Simulation summary

[r2SCAN meta-GGA] AcFeTh2N5 (space group I4/mcm): absolute value of the spin moment μS at the Fe site (SOC included) = 2.60 μ_B
[r2SCAN meta-GGA] trigonal CsIO₆Ru (space group P312): absolute value of the spin moment μS at the Ru site (SOC included) = 1.14 μ_B, total spin moment (SOC included) = 2.00 μB per formula unit
[r²SCAN+U] monoclinic Ca₂O₆ScW (space group P2₁/c): absolute value of the spin moment μS at the W site (SOC included) = 0.42 μ_B, total spin moment (SOC included) = 0.97 μB per formula unit
[r²SCAN+rVV10] CoTi4Te8 (space group C2/m): absolute value of the spin moment μS at the Co site (SOC included) = 1.74 μ_B, total spin moment (SOC included) = 1.88 μB per formula unit
[r2SCAN meta-GGA] LiRaCuF6 (space group P312): absolute value of the spin moment μS at the Cu site (SOC included) = 1.21 μ_B
[r²SCAN+rVV10] monoclinic AgEuRaS₃ (space group C2/m): absolute value of the spin moment μS at the Eu site (SOC included) = 6.37 μ_B, absolute value of the spin moment μS at the S site (SOC included) = 0.13 μ_B, total spin moment (SOC included) = 5.98 μB per formula unit
[r2SCAN meta-GGA] monoclinic Eu₂NpO₆Sr (space group C2/m): absolute value of the spin moment μS at the Eu site (SOC included) = 6.39 μ_B, absolute value of the spin moment μS at the Np site (SOC included) = 1.52 μ_B
[r²SCAN+U] orthorhombic Mn₂O₃Ra (space group Immm): absolute value of the spin moment μS at the Mn site (SOC included) = 4.05 μ_B
[r²SCAN+U+rVV10] orthorhombic Br₃IV (space group Pmn2₁): absolute value of the spin moment μS at the V site (SOC included) = 1.07 μ_B, total spin moment (SOC included) = 1.01 μB per formula unit
[r²SCAN+rVV10] orthorhombic Cl₅CsPu₂ (space group Immm): absolute value of the spin moment μS at the Pu site (SOC included) = 5.19 μ_B, total spin moment (SOC included) = 11.74 μB per formula unit
[r2SCAN meta-GGA] orthorhombic Ir₃Ni₃Zr₂ (space group Pmmm): absolute value of the spin moment μS at the Ni site (SOC included) = 0.46 μ_B, absolute value of the spin moment μS at the Ir site (SOC included) = 0.19 μ_B, total spin moment (SOC included) = 1.54 μB per formula unit
[r²SCAN+U] orthorhombic BiFeO₅Sr₂ (space group Cmc2₁): absolute value of the spin moment μS at the Fe site (SOC included) = 3.67 μ_B